Relaxed structures from a DFT study of B in place of Ga at the 180° domain wall on (11-20) in wurtzite GaN

They can include metastable forms and reference structures, such as a clean host or a free molecule. Learned potentials proposed many of the starting structures, and made any amorphous part.

The defect with the wall at one place (BGa119N120), relaxed in r2SCAN+rVV10:
240
Lattice="10.3488 0 0 0 11.0052 0 0.0009 2.7505 23.9383" pbc="T T T"
N 2.853 3.033 0.848
N 8.028 3.032 0.848
N 0.265 4.86 0.847
N 5.441 4.858 0.846
N 2.853 8.536 0.848
N 8.028 8.535 0.845
N 5.441 10.361 0.848
Ga 4.831 3.052 0.853
Ga 10.005 3.051 0.854
Ga 2.242 4.84 0.853
Ga 7.419 4.839 0.852
Ga 4.831 8.555 0.852
Ga 10.005 8.555 0.852
Ga 2.243 10.342 0.858
Ga 7.419 10.342 0.854
N 0.266 10.362 0.855
N 2.862 0.28 2.426
Ga 4.807 0.28 2.413
N 8.039 0.28 2.422
Ga 9.982 0.28 2.425
N 0.276 2.109 2.422
Ga 2.22 2.108 2.413
N 5.451 2.108 2.418
Ga 7.395 2.108 2.413
N 2.863 5.784 2.419
Ga 4.807 5.783 2.411
N 8.038 5.783 2.419
Ga 9.982 5.784 2.415
N 0.275 7.614 2.424
Ga 2.219 7.612 2.414
N 5.451 7.611 2.418
Ga 7.395 7.611 2.411
N 2.858 3.027 4.007
Ga 4.808 3.029 4.009
N 8.033 3.025 4.01
Ga 9.982 3.029 4.014
N 0.27 4.866 4.012
Ga 2.22 4.863 4.01
N 5.446 4.864 4.005
Ga 7.396 4.861 4.009
N 2.857 8.531 4.01
Ga 4.807 8.533 4.008
N 8.032 8.529 4.007
Ga 9.981 8.535 4.018
N 0.269 10.371 4.031
Ga 2.219 10.366 4.019
N 5.445 10.368 4.008
Ga 7.396 10.365 4.013
N 0.27 2.115 5.607
Ga 2.22 2.115 5.599
N 5.446 2.11 5.597
Ga 7.397 2.111 5.603
N 2.858 5.782 5.598
Ga 4.808 5.779 5.596
N 8.033 5.779 5.599
Ga 9.983 5.783 5.606
N 0.269 7.621 5.613
Ga 2.22 7.618 5.603
N 5.444 7.614 5.596
Ga 7.395 7.614 5.598
N 2.852 11.282 5.614
Ga 4.805 11.28 5.6
N 8.034 11.28 5.605
Ga 9.984 11.282 5.635
N 2.863 3.033 7.186
Ga 4.814 3.029 7.186
N 8.03 3.026 7.197
Ga 9.979 3.037 7.194
N 0.271 4.877 7.203
Ga 2.22 4.869 7.189
N 5.447 4.864 7.185
Ga 7.396 4.861 7.188
N 2.854 8.532 7.195
Ga 4.804 8.529 7.185
N 8.027 8.525 7.191
Ga 9.975 8.533 7.209
Ga 2.212 10.364 7.209
N 5.439 10.365 7.19
Ga 7.392 10.362 7.191
N 0.262 10.369 7.253
N 0.284 2.1 8.761
Ga 2.218 2.107 8.767
N 5.453 2.102 8.777
Ga 7.401 2.104 8.795
N 2.862 5.797 8.778
Ga 4.809 5.777 8.781
N 8.04 5.776 8.782
Ga 9.981 5.786 8.81
N 0.267 7.64 8.821
Ga 2.211 7.626 8.795
N 5.445 7.605 8.774
Ga 7.392 7.603 8.786
N 2.842 11.282 8.808
Ga 4.789 11.283 8.78
N 8.036 11.282 8.778
Ga 9.976 11.294 8.868
N 2.836 3.032 10.333
Ga 4.807 3.037 10.337
Ga 2.241 4.839 10.33
N 5.451 4.831 10.333
Ga 7.436 4.808 10.341
N 8.025 8.54 10.337
Ga 4.807 8.558 10.324
Ga 7.395 10.332 10.323
N 5.421 10.352 10.328
N 8.08 3.009 10.365
Ga 10.058 2.974 10.364
N 0.266 4.812 10.354
N 2.825 8.574 10.357
Ga 10.001 8.625 10.388
Ga 2.166 10.375 10.389
N 0.2 10.487 10.571
N 10.168 1.82 12.007
Ga 8.162 2.006 12.026
Ga 2.848 2.074 12.026
N 4.83 2.074 12.024
Ga 0.335 5.793 12.028
N 2.312 5.789 12.022
Ga 5.51 5.796 12.021
N 7.484 5.779 12.021
Ga 2.92 7.592 12.032
N 4.897 7.601 12.013
Ga 8.092 7.58 12.023
N 10.067 7.593 12.023
B 0.405 11.316 12.035
Ga 5.491 11.3 12.02
N 7.437 11.274 12.005
N 2.048 11.329 12.084
N 10.162 10.494 13.34
Ga 0.357 2.952 13.542
Ga 0.365 8.595 13.52
Ga 8.187 10.38 13.508
N 2.292 3.037 13.592
Ga 5.534 3.01 13.557
N 7.489 3.001 13.553
N 4.892 4.841 13.579
Ga 8.121 4.833 13.567
N 10.064 4.799 13.558
Ga 2.947 4.853 13.578
N 2.299 8.544 13.584
Ga 5.533 8.549 13.566
N 7.489 8.56 13.572
Ga 2.889 10.382 13.568
N 4.837 10.361 13.564
Ga 0.356 5.779 15.135
N 10.074 7.641 15.118
Ga 0.361 11.294 15.086
Ga 5.537 11.272 15.144
N 7.499 11.263 15.124
Ga 2.952 2.111 15.169
N 4.903 2.105 15.161
Ga 8.115 2.1 15.162
N 10.06 2.108 15.161
N 2.306 5.784 15.161
Ga 5.537 5.777 15.16
N 7.489 5.775 15.152
Ga 2.947 7.616 15.163
N 4.9 7.613 15.154
Ga 8.123 7.617 15.151
N 2.304 11.29 15.174
Ga 0.359 3.031 16.739
Ga 5.533 3.027 16.749
N 7.482 3.026 16.746
N 4.896 4.863 16.749
Ga 8.122 4.863 16.746
N 10.072 4.872 16.736
Ga 0.361 8.53 16.728
Ga 5.535 8.527 16.747
N 7.485 8.525 16.745
Ga 2.947 10.366 16.749
N 4.901 10.363 16.741
Ga 8.122 10.36 16.727
N 10.073 10.367 16.69
N 2.31 3.031 16.753
Ga 2.944 4.866 16.75
N 2.311 8.531 16.752
Ga 2.945 2.111 18.342
N 4.896 2.11 18.341
Ga 8.121 2.11 18.337
N 10.071 2.113 18.331
Ga 0.358 5.781 18.334
N 2.308 5.78 18.343
Ga 5.533 5.778 18.341
N 7.484 5.777 18.339
Ga 2.946 7.615 18.342
N 4.896 7.613 18.34
Ga 8.121 7.613 18.337
N 10.072 7.619 18.327
Ga 0.357 11.28 18.306
N 2.307 11.28 18.338
Ga 5.535 11.28 18.334
N 7.487 11.278 18.325
Ga 0.359 3.027 19.925
N 2.308 3.026 19.934
Ga 5.533 3.027 19.929
N 7.484 3.024 19.929
Ga 2.946 4.861 19.93
N 4.896 4.863 19.932
Ga 8.121 4.86 19.927
N 10.071 4.864 19.926
Ga 0.359 8.533 19.92
N 2.308 8.529 19.932
Ga 5.534 8.532 19.928
N 7.484 8.528 19.928
Ga 2.945 10.364 19.927
N 4.896 10.367 19.927
Ga 8.122 10.363 19.919
N 10.072 10.37 19.91
Ga 0.359 5.782 21.523
N 2.303 5.782 21.521
Ga 5.534 5.782 21.526
N 7.478 5.782 21.519
Ga 2.946 7.61 21.526
N 4.89 7.61 21.519
Ga 8.121 7.61 21.523
N 10.065 7.612 21.514
Ga 0.359 11.285 21.514
N 2.302 11.284 21.518
Ga 5.534 11.284 21.523
N 7.479 11.283 21.513
Ga 2.946 13.112 21.528
N 4.89 13.112 21.521
Ga 8.121 13.112 21.525
N 10.065 13.113 21.518
Ga 0.335 3.05 23.088
N 2.312 3.031 23.095
N 7.488 3.031 23.091
Ga 5.511 3.051 23.086
Ga 2.922 4.838 23.086
Ga 8.098 4.838 23.085
N 4.9 4.857 23.091
N 10.075 4.858 23.091
N 2.313 8.535 23.092
N 7.488 8.534 23.09
Ga 0.336 8.554 23.083
Ga 5.511 8.554 23.084
Ga 2.922 10.342 23.085
Ga 8.098 10.341 23.081
N 4.9 10.361 23.089
N 10.076 10.362 23.085

The defect with the wall at one place (BGa119N120), relaxed in r2SCAN+rVV10:
240
Lattice="10.3488 0 0 0 11.0052 0 0.0009 2.7505 23.9383" pbc="T T T"
N 8.032 3.033 0.85
N 0.269 4.859 0.85
N 5.444 4.858 0.85
N 8.032 8.535 0.847
N 2.856 3.032 0.852
Ga 4.834 3.052 0.857
Ga 10.009 3.051 0.857
Ga 2.246 4.839 0.856
Ga 7.422 4.839 0.855
N 2.856 8.535 0.851
Ga 4.834 8.555 0.856
Ga 10.009 8.554 0.855
Ga 2.246 10.342 0.86
Ga 7.423 10.342 0.857
N 0.269 10.362 0.857
N 5.445 10.361 0.852
N 2.866 0.279 2.429
Ga 4.81 0.28 2.418
N 8.042 0.28 2.424
Ga 9.986 0.28 2.427
N 0.28 2.108 2.426
Ga 2.223 2.107 2.418
N 5.454 2.107 2.422
Ga 7.398 2.107 2.415
N 2.866 5.782 2.423
Ga 4.81 5.783 2.415
N 8.042 5.783 2.421
Ga 9.985 5.783 2.418
N 0.279 7.613 2.425
Ga 2.223 7.611 2.417
N 5.454 7.611 2.422
Ga 7.398 7.611 2.413
N 2.861 3.024 4.013
Ga 4.811 3.028 4.013
N 8.036 3.026 4.009
Ga 9.986 3.028 4.018
N 0.274 4.865 4.015
Ga 2.223 4.86 4.014
N 5.449 4.863 4.009
Ga 7.399 4.861 4.011
N 2.861 8.528 4.013
Ga 4.811 8.532 4.013
N 8.036 8.53 4.008
Ga 9.985 8.534 4.02
N 0.273 10.37 4.032
Ga 2.223 10.364 4.022
N 5.448 10.367 4.014
Ga 7.399 10.365 4.014
N 0.273 2.113 5.611
Ga 2.223 2.11 5.606
N 5.449 2.11 5.601
Ga 7.4 2.112 5.6
N 2.861 5.777 5.603
Ga 4.811 5.778 5.6
N 8.036 5.78 5.599
Ga 9.986 5.782 5.608
N 0.273 7.619 5.614
Ga 2.223 7.614 5.604
N 5.448 7.614 5.601
Ga 7.399 7.615 5.599
N 2.857 11.278 5.617
Ga 4.809 11.28 5.608
N 8.037 11.281 5.604
Ga 9.988 11.28 5.635
N 2.862 3.027 7.196
Ga 4.812 3.027 7.192
N 8.035 3.032 7.189
Ga 9.985 3.032 7.204
N 0.273 4.872 7.205
Ga 2.223 4.863 7.196
N 5.449 4.863 7.192
Ga 7.4 4.867 7.191
N 2.86 8.525 7.196
Ga 4.809 8.527 7.194
N 8.034 8.531 7.19
Ga 9.984 8.53 7.213
Ga 2.223 10.361 7.215
N 5.443 10.364 7.2
Ga 7.397 10.366 7.193
N 0.271 10.367 7.252
N 0.284 2.108 8.781
Ga 2.229 2.1 8.78
N 5.441 2.105 8.781
Ga 7.392 2.112 8.772
N 2.856 5.775 8.789
Ga 4.807 5.777 8.782
N 8.039 5.784 8.781
Ga 9.988 5.779 8.806
N 0.27 7.64 8.823
Ga 2.221 7.617 8.79
N 5.444 7.614 8.787
Ga 7.397 7.617 8.778
N 2.846 11.263 8.817
Ga 4.808 11.272 8.798
N 8.04 11.29 8.767
Ga 9.983 11.294 8.855
N 2.855 3.001 10.389
Ga 4.811 3.01 10.385
N 8.053 3.037 10.35
Ga 9.988 2.951 10.4
N 0.281 4.799 10.384
Ga 2.223 4.833 10.375
N 5.452 4.841 10.363
Ga 7.398 4.853 10.364
Ga 4.812 8.549 10.376
N 8.045 8.544 10.358
N 2.855 8.56 10.37
Ga 9.979 8.594 10.421
Ga 2.158 10.38 10.434
N 5.508 10.361 10.378
Ga 7.456 10.382 10.373
N 0.182 10.494 10.601
N 0.177 1.82 11.935
Ga 2.183 2.006 11.917
N 5.515 2.074 11.918
Ga 7.496 2.074 11.916
N 2.861 5.778 11.921
Ga 4.835 5.796 11.921
N 8.032 5.789 11.92
Ga 10.009 5.793 11.914
N 0.278 7.593 11.918
Ga 2.253 7.58 11.918
N 5.447 7.601 11.928
Ga 7.424 7.592 11.909
N 2.908 11.274 11.937
Ga 4.854 11.3 11.922
N 8.296 11.329 11.856
B 9.94 11.317 11.907
N 10.144 10.488 13.37
Ga 0.288 2.974 13.578
N 2.266 3.008 13.577
Ga 5.538 3.038 13.605
N 7.509 3.032 13.609
Ga 2.909 4.808 13.601
N 4.894 4.831 13.608
Ga 8.104 4.839 13.611
N 10.079 4.812 13.587
N 2.32 8.54 13.604
Ga 0.344 8.626 13.553
Ga 5.537 8.558 13.617
N 7.519 8.575 13.584
Ga 2.95 10.332 13.619
N 4.924 10.352 13.614
Ga 8.178 10.375 13.552
Ga 2.944 2.103 15.148
Ga 0.363 5.787 15.132
Ga 8.134 7.626 15.146
N 10.078 7.641 15.119
Ga 0.368 11.294 15.074
N 7.502 11.282 15.133
N 4.892 2.102 15.165
Ga 8.127 2.107 15.175
N 10.061 2.1 15.181
N 2.305 5.776 15.16
Ga 5.535 5.776 15.161
N 7.482 5.797 15.163
Ga 2.952 7.603 15.156
N 4.899 7.605 15.168
N 2.309 11.281 15.164
Ga 5.556 11.282 15.162
Ga 0.365 3.037 16.747
N 2.314 3.026 16.745
N 10.074 4.877 16.738
Ga 0.369 8.533 16.732
N 2.318 8.525 16.75
N 7.49 8.531 16.745
Ga 8.132 10.364 16.733
N 10.083 10.369 16.688
Ga 5.531 3.029 16.756
N 7.481 3.033 16.756
Ga 2.948 4.861 16.753
N 4.898 4.864 16.756
Ga 8.124 4.868 16.753
Ga 5.54 8.529 16.756
Ga 2.952 10.362 16.751
N 4.905 10.365 16.752
Ga 2.948 2.11 18.34
N 4.898 2.109 18.345
Ga 8.124 2.115 18.342
N 10.075 2.115 18.335
Ga 0.361 5.783 18.335
N 2.311 5.778 18.343
Ga 5.536 5.779 18.346
N 7.487 5.782 18.343
Ga 2.95 7.614 18.343
N 4.9 7.614 18.345
Ga 8.125 7.618 18.338
N 10.076 7.621 18.327
Ga 0.361 11.281 18.306
N 2.311 11.279 18.337
Ga 5.539 11.28 18.341
N 7.492 11.281 18.327
Ga 0.362 3.029 19.929
N 2.312 3.025 19.933
Ga 5.536 3.029 19.933
N 7.486 3.026 19.935
Ga 2.949 4.86 19.932
N 4.899 4.864 19.936
Ga 8.124 4.862 19.931
N 10.074 4.866 19.929
Ga 0.363 8.534 19.922
N 2.312 8.529 19.934
Ga 5.538 8.532 19.933
N 7.488 8.53 19.931
Ga 2.949 10.364 19.928
N 4.9 10.367 19.933
Ga 8.126 10.365 19.922
N 10.076 10.371 19.911
Ga 0.363 5.783 21.526
N 2.306 5.782 21.523
Ga 5.537 5.783 21.53
N 7.481 5.783 21.522
Ga 2.95 7.61 21.529
N 4.894 7.611 21.523
Ga 8.125 7.611 21.526
N 10.069 7.613 21.515
Ga 0.362 11.285 21.516
N 2.306 11.284 21.519
Ga 5.538 11.285 21.528
N 7.482 11.285 21.516
Ga 2.949 13.112 21.529
N 4.893 13.113 21.524
Ga 8.125 13.113 21.529
N 10.068 13.114 21.521
N 2.316 3.031 23.096
N 7.491 3.032 23.094
Ga 0.339 3.05 23.091
Ga 5.514 3.051 23.09
Ga 2.925 4.838 23.089
Ga 8.102 4.839 23.088
N 4.903 4.857 23.095
N 10.079 4.858 23.093
N 2.316 8.535 23.094
N 7.491 8.535 23.092
Ga 0.339 8.554 23.085
Ga 5.514 8.554 23.088
Ga 2.925 10.342 23.087
Ga 8.102 10.342 23.084
N 4.903 10.361 23.093
N 10.079 10.362 23.087

The defect with the wall at one place (BGa119N120), relaxed in r2SCAN+rVV10:
240
Lattice="10.3488 0 0 0 11.0052 0 0.0009 2.7505 23.9383" pbc="T T T"
N 5.444 4.858 0.849
N 2.856 8.535 0.849
N 8.032 8.536 0.85
N 2.856 3.033 0.85
N 8.032 3.033 0.851
Ga 4.833 3.051 0.856
Ga 10.008 3.051 0.858
Ga 2.246 4.84 0.856
Ga 7.421 4.84 0.856
N 0.269 4.859 0.851
Ga 4.833 8.554 0.854
Ga 10.009 8.555 0.856
Ga 2.246 10.342 0.859
Ga 7.422 10.342 0.859
N 0.269 10.362 0.858
N 5.444 10.36 0.852
N 2.867 0.279 2.426
Ga 4.811 0.28 2.418
N 8.043 0.28 2.426
Ga 9.987 0.28 2.428
N 0.281 2.108 2.425
Ga 2.224 2.108 2.416
N 5.455 2.107 2.421
Ga 7.399 2.108 2.416
N 2.868 5.783 2.421
Ga 4.811 5.783 2.414
N 8.043 5.784 2.421
Ga 9.986 5.784 2.418
N 0.28 7.613 2.426
Ga 2.224 7.611 2.415
N 5.455 7.611 2.42
Ga 7.399 7.611 2.415
N 2.863 3.026 4.011
Ga 4.813 3.029 4.011
N 8.038 3.026 4.009
Ga 9.988 3.029 4.017
N 0.276 4.866 4.014
Ga 2.226 4.861 4.012
N 5.451 4.864 4.008
Ga 7.401 4.862 4.012
N 2.863 8.53 4.01
Ga 4.813 8.533 4.011
N 8.038 8.53 4.01
Ga 9.987 8.534 4.02
N 0.275 10.371 4.031
Ga 2.225 10.364 4.02
N 5.451 10.368 4.013
Ga 7.402 10.365 4.018
N 0.277 2.114 5.609
Ga 2.227 2.112 5.603
N 5.452 2.111 5.599
Ga 7.403 2.111 5.6
N 2.864 5.779 5.601
Ga 4.815 5.779 5.599
N 8.039 5.781 5.6
Ga 9.989 5.783 5.607
N 0.276 7.62 5.613
Ga 2.227 7.615 5.602
N 5.452 7.615 5.599
Ga 7.402 7.616 5.601
N 2.862 11.28 5.612
Ga 4.814 11.281 5.606
N 8.041 11.28 5.609
Ga 9.991 11.281 5.635
N 2.866 3.03 7.191
Ga 4.816 3.029 7.189
N 8.039 3.031 7.189
Ga 9.989 3.033 7.199
N 0.277 4.873 7.203
Ga 2.227 4.865 7.193
N 5.453 4.865 7.19
Ga 7.404 4.866 7.191
N 2.865 8.528 7.193
Ga 4.815 8.529 7.191
N 8.039 8.53 7.193
Ga 9.988 8.531 7.211
N 0.276 10.368 7.25
Ga 2.228 10.363 7.207
N 5.451 10.365 7.196
Ga 7.403 10.365 7.2
N 0.289 2.109 8.776
Ga 2.236 2.107 8.779
N 5.448 2.107 8.777
Ga 7.399 2.111 8.775
N 2.861 5.78 8.786
Ga 4.814 5.778 8.782
N 8.043 5.781 8.783
Ga 9.993 5.778 8.807
N 0.276 7.638 8.82
Ga 2.228 7.62 8.789
N 5.452 7.614 8.783
Ga 7.405 7.617 8.785
N 2.858 11.271 8.803
Ga 4.822 11.273 8.795
N 8.047 11.288 8.781
Ga 9.99 11.294 8.856
N 2.857 3.007 10.384
Ga 4.82 3.013 10.375
N 8.048 3.021 10.358
Ga 9.99 2.955 10.386
N 0.277 4.81 10.385
Ga 2.227 4.844 10.367
N 5.453 4.851 10.364
Ga 7.404 4.851 10.363
N 8.048 8.531 10.369
N 2.858 8.556 10.369
Ga 4.821 8.55 10.364
Ga 9.99 8.584 10.413
Ga 2.179 10.386 10.404
N 5.513 10.371 10.374
Ga 7.478 10.381 10.393
N 0.197 10.492 10.59
N 0.203 1.837 11.944
Ga 2.176 2.047 11.947
N 5.518 2.084 11.943
Ga 7.476 2.068 11.947
N 2.875 5.781 11.943
N 8.044 5.785 11.945
N 0.294 7.595 11.948
N 5.453 7.606 11.945
N 2.919 11.283 11.941
Ga 4.841 11.282 11.948
N 8.329 11.289 11.945
Ga 4.815 5.778 11.952
Ga 9.987 5.769 11.954
Ga 2.234 7.606 11.951
Ga 7.397 7.61 11.951
B 9.995 11.28 11.952
N 0.195 10.498 13.279
Ga 10.008 8.621 13.447
Ga 2.202 10.357 13.447
N 2.849 3.004 13.483
Ga 4.842 3.028 13.49
N 8.038 3.03 13.506
Ga 10.009 2.973 13.468
N 0.276 4.793 13.485
Ga 2.252 4.814 13.491
N 5.445 4.839 13.509
Ga 7.424 4.829 13.499
N 8.045 8.547 13.497
N 2.85 8.562 13.504
Ga 4.845 8.575 13.499
N 5.522 10.36 13.483
Ga 7.516 10.375 13.479
N 10.1 7.632 15.147
Ga 0.294 11.313 15.114
Ga 2.911 2.066 15.186
N 4.89 2.088 15.191
Ga 8.101 2.102 15.209
N 10.072 2.111 15.198
Ga 0.335 5.799 15.168
N 2.311 5.781 15.178
Ga 5.515 5.804 15.195
N 7.494 5.794 15.188
Ga 2.921 7.59 15.188
N 4.897 7.608 15.184
Ga 8.118 7.599 15.184
N 2.269 11.267 15.159
Ga 5.539 11.299 15.184
N 7.509 11.299 15.192
Ga 0.362 3.038 16.748
N 2.304 3.027 16.75
Ga 5.526 3.029 16.749
Ga 2.945 4.857 16.744
N 10.065 4.869 16.747
Ga 0.364 8.533 16.736
Ga 5.534 8.533 16.746
Ga 2.936 10.358 16.727
N 4.885 10.361 16.742
Ga 8.126 10.36 16.75
N 10.067 10.36 16.71
N 7.47 3.041 16.764
N 4.888 4.859 16.756
Ga 8.121 4.866 16.752
N 2.305 8.529 16.756
N 7.48 8.534 16.751
Ga 2.944 2.107 18.343
N 4.893 2.111 18.345
Ga 8.117 2.112 18.348
N 10.068 2.114 18.339
Ga 0.359 5.783 18.341
N 2.308 5.775 18.341
Ga 5.532 5.779 18.347
N 7.482 5.781 18.347
Ga 2.947 7.611 18.345
N 4.897 7.615 18.342
Ga 8.119 7.615 18.344
N 10.069 7.619 18.333
Ga 0.358 11.283 18.316
N 2.307 11.277 18.328
Ga 5.529 11.28 18.338
N 7.481 11.281 18.34
Ga 0.357 3.028 19.93
N 2.307 3.024 19.933
Ga 5.532 3.028 19.933
N 7.482 3.027 19.938
Ga 2.945 4.859 19.931
N 4.895 4.863 19.936
Ga 8.12 4.862 19.933
N 10.07 4.865 19.931
Ga 0.358 8.533 19.925
N 2.308 8.528 19.933
Ga 5.533 8.532 19.931
N 7.483 8.53 19.934
Ga 2.943 10.363 19.923
N 4.894 10.366 19.93
Ga 8.12 10.366 19.929
N 10.071 10.37 19.916
Ga 0.36 5.783 21.528
N 2.303 5.782 21.522
Ga 5.534 5.782 21.53
N 7.478 5.783 21.524
Ga 2.947 7.61 21.528
N 4.891 7.61 21.522
Ga 8.122 7.611 21.529
N 10.066 7.612 21.519
Ga 0.359 11.285 21.52
N 2.303 11.283 21.517
Ga 5.534 11.284 21.526
N 7.478 11.285 21.521
Ga 2.946 13.111 21.529
N 4.89 13.112 21.524
Ga 8.121 13.113 21.531
N 10.065 13.113 21.524
N 2.314 3.031 23.096
N 7.489 3.033 23.097
Ga 0.337 3.05 23.092
Ga 5.512 3.05 23.09
Ga 2.924 4.838 23.088
Ga 8.1 4.839 23.089
N 4.901 4.856 23.094
N 10.077 4.858 23.094
N 2.314 8.535 23.093
N 7.489 8.536 23.094
Ga 0.337 8.554 23.087
Ga 5.512 8.554 23.088
Ga 2.924 10.342 23.085
Ga 8.1 10.342 23.087
N 4.901 10.36 23.092
N 10.077 10.362 23.09

The defect with the wall at one place (BGa119N120), relaxed in r2SCAN+rVV10:
240
Lattice="10.3488 0 0 0 11.0052 0 0.0009 2.7505 23.9383" pbc="T T T"
N 5.445 4.858 0.85
N 8.033 8.536 0.849
N 2.857 3.033 0.852
N 8.032 3.033 0.851
Ga 4.834 3.052 0.857
Ga 10.009 3.051 0.858
Ga 2.247 4.84 0.857
Ga 7.422 4.84 0.856
N 0.269 4.859 0.851
N 2.857 8.536 0.85
Ga 4.834 8.555 0.856
Ga 10.01 8.555 0.856
Ga 2.247 10.342 0.86
Ga 7.423 10.342 0.859
N 0.27 10.362 0.858
N 5.445 10.361 0.853
N 2.867 0.28 2.427
Ga 4.812 0.28 2.418
N 8.043 0.28 2.425
Ga 9.987 0.28 2.428
N 0.281 2.108 2.425
Ga 2.224 2.108 2.417
N 5.456 2.107 2.421
Ga 7.399 2.107 2.416
N 2.868 5.783 2.422
Ga 4.811 5.783 2.415
N 8.043 5.783 2.421
Ga 9.986 5.784 2.418
N 0.28 7.613 2.426
Ga 2.224 7.611 2.416
N 5.456 7.611 2.421
Ga 7.399 7.611 2.415
N 2.863 3.026 4.011
Ga 4.813 3.029 4.012
N 8.038 3.026 4.009
Ga 9.987 3.029 4.017
N 0.275 4.865 4.014
Ga 2.225 4.861 4.013
N 5.45 4.864 4.008
Ga 7.4 4.861 4.011
N 2.863 8.529 4.011
Ga 4.813 8.533 4.012
N 8.038 8.53 4.009
Ga 9.987 8.534 4.019
N 0.275 10.37 4.031
Ga 2.225 10.364 4.02
N 5.451 10.368 4.013
Ga 7.401 10.365 4.017
N 0.276 2.113 5.609
Ga 2.225 2.112 5.603
N 5.451 2.111 5.6
Ga 7.402 2.111 5.6
N 2.863 5.779 5.601
Ga 4.814 5.779 5.599
N 8.038 5.78 5.599
Ga 9.988 5.782 5.606
N 0.275 7.62 5.612
Ga 2.226 7.615 5.602
N 5.451 7.614 5.599
Ga 7.401 7.615 5.6
N 2.86 11.28 5.612
Ga 4.813 11.281 5.606
N 8.04 11.28 5.608
Ga 9.99 11.281 5.633
N 2.865 3.03 7.192
Ga 4.814 3.029 7.189
N 8.037 3.03 7.189
Ga 9.988 3.033 7.199
N 0.275 4.873 7.202
Ga 2.225 4.865 7.193
N 5.451 4.864 7.19
Ga 7.402 4.866 7.19
N 2.863 8.528 7.192
Ga 4.813 8.529 7.19
N 8.037 8.529 7.192
Ga 9.986 8.531 7.21
N 0.275 10.368 7.249
Ga 2.226 10.363 7.207
N 5.449 10.364 7.197
Ga 7.401 10.364 7.199
N 0.287 2.108 8.775
Ga 2.233 2.107 8.778
N 5.445 2.107 8.776
Ga 7.396 2.109 8.773
N 2.858 5.78 8.785
Ga 4.811 5.778 8.78
N 8.04 5.78 8.781
Ga 9.99 5.778 8.805
N 0.273 7.639 8.819
Ga 2.225 7.62 8.787
N 5.449 7.614 8.782
Ga 7.402 7.616 8.783
N 2.855 11.271 8.804
Ga 4.819 11.273 8.795
N 8.045 11.287 8.778
Ga 9.987 11.294 8.853
N 2.855 3.007 10.384
Ga 4.819 3.011 10.377
N 8.045 3.02 10.357
Ga 9.987 2.951 10.387
N 0.275 4.806 10.382
Ga 2.226 4.845 10.369
N 5.45 4.85 10.362
Ga 7.402 4.85 10.363
Ga 4.819 8.55 10.365
N 8.045 8.531 10.367
N 2.855 8.559 10.366
Ga 9.987 8.585 10.413
Ga 2.177 10.389 10.408
N 5.51 10.37 10.376
Ga 7.476 10.381 10.392
N 0.193 10.493 10.589
N 0.193 1.84 11.943
Ga 2.175 2.05 11.943
N 5.51 2.09 11.947
Ga 7.475 2.068 11.942
N 2.866 5.777 11.946
Ga 4.813 5.778 11.943
N 8.036 5.775 11.944
Ga 9.985 5.766 11.942
N 0.285 7.597 11.943
Ga 2.232 7.609 11.942
N 5.446 7.613 11.945
Ga 7.395 7.607 11.942
N 2.908 11.279 11.946
Ga 4.836 11.281 11.943
N 8.318 11.28 11.942
B 9.991 11.278 11.938
N 0.197 10.486 13.29
N 2.86 3.01 13.504
Ga 4.816 3.015 13.518
N 8.049 3.026 13.528
Ga 9.985 2.958 13.505
N 0.28 4.804 13.505
Ga 2.224 4.84 13.526
N 5.455 4.846 13.526
Ga 7.399 4.848 13.53
N 8.05 8.536 13.518
N 2.86 8.561 13.52
Ga 4.816 8.553 13.529
Ga 9.986 8.588 13.477
Ga 2.173 10.383 13.486
N 5.513 10.366 13.512
Ga 7.472 10.378 13.495
N 0.27 7.635 15.046
Ga 9.999 11.315 15.001
N 0.282 2.098 15.088
Ga 2.254 2.078 15.085
N 5.434 2.101 15.094
Ga 7.413 2.089 15.087
N 2.851 5.783 15.084
Ga 4.832 5.803 15.081
N 8.036 5.789 15.083
Ga 10.012 5.806 15.054
Ga 2.249 7.594 15.072
N 5.444 7.609 15.085
Ga 7.426 7.596 15.078
N 2.844 11.268 15.067
Ga 4.839 11.294 15.068
N 8.035 11.297 15.082
N 10.095 10.364 16.721
N 2.318 3.032 16.777
N 7.486 3.04 16.779
Ga 0.339 3.055 16.776
Ga 5.508 3.054 16.787
Ga 2.924 4.84 16.785
Ga 8.106 4.844 16.78
N 4.9 4.86 16.78
N 10.085 4.867 16.764
N 2.315 8.527 16.776
N 7.492 8.541 16.776
Ga 0.338 8.551 16.767
Ga 5.515 8.555 16.784
Ga 2.922 10.335 16.773
Ga 8.115 10.345 16.769
N 4.898 10.359 16.772
Ga 8.123 2.11 18.34
N 10.067 2.109 18.34
Ga 0.362 5.785 18.337
Ga 5.537 5.783 18.343
N 7.481 5.785 18.346
Ga 2.95 7.609 18.341
N 4.894 7.611 18.348
Ga 8.123 7.613 18.34
N 10.067 7.613 18.338
Ga 0.362 11.285 18.311
N 2.305 11.283 18.339
Ga 5.538 11.284 18.335
N 7.484 11.285 18.337
Ga 2.949 13.11 18.342
N 2.305 5.782 18.35
N 4.893 13.111 18.351
Ga 0.361 3.029 19.932
N 2.31 3.024 19.936
Ga 5.536 3.03 19.938
N 7.485 3.025 19.936
Ga 2.949 4.858 19.937
N 4.898 4.865 19.937
Ga 8.123 4.86 19.935
N 10.072 4.865 19.932
Ga 0.362 8.535 19.928
N 2.311 8.528 19.934
Ga 5.536 8.534 19.936
N 7.485 8.529 19.935
Ga 2.949 10.362 19.93
N 4.899 10.369 19.931
Ga 8.124 10.364 19.929
N 10.074 10.371 19.916
Ga 0.361 5.782 21.528
N 2.305 5.782 21.524
Ga 5.536 5.783 21.531
N 7.48 5.783 21.523
Ga 2.949 7.61 21.529
N 4.892 7.61 21.523
Ga 8.124 7.611 21.528
N 10.068 7.612 21.519
Ga 0.361 11.284 21.519
N 2.305 11.284 21.52
Ga 5.536 11.285 21.527
N 7.481 11.285 21.519
Ga 2.948 13.112 21.531
N 4.892 13.112 21.526
Ga 8.124 13.113 21.53
N 10.067 13.113 21.523
N 2.316 3.031 23.098
N 7.491 3.032 23.096
Ga 0.338 3.05 23.092
Ga 5.514 3.051 23.091
Ga 2.926 4.838 23.09
Ga 8.101 4.839 23.089
N 4.903 4.857 23.096
N 10.078 4.858 23.095
N 2.316 8.535 23.095
N 7.491 8.535 23.094
Ga 0.339 8.554 23.087
Ga 5.514 8.554 23.089
Ga 2.925 10.342 23.087
Ga 8.101 10.342 23.086
N 4.903 10.36 23.093
N 10.079 10.362 23.09
